| crystal | space group | method | remark | formation energy [eV per atom] |
|---|---|---|---|---|
| YFeSi | P4/nmm | revTPSS | doubtful: it includes the strain energy of another functional's geometry | -0.7 |